C6H7Cl2N (P-1)
functional: r²SCAN+rVV10
electron density of states mass: 6.2 m_e
effective density of conduction states at 300 K: 3.9e+20 per cm³
distance to the next conduction band: 0.21 eV
hole mass: 9.5 m_e
hole density of states mass: 13 m_e
effective density of valence states at 300 K: 1.1e+21 per cm³

Tl3Sr2BiO8 (R3m, No. 160)
functional: DFT-r2SCAN
electron density of states mass: 0.68 m_e
effective density of conduction states at 300 K: 1.4e+19 per cm³
distance to the next conduction band: 1.41 eV
hole mass: 1.3 m_e
hole density of states mass: 6.1 m_e
effective density of valence states at 300 K: 3.8e+20 per cm³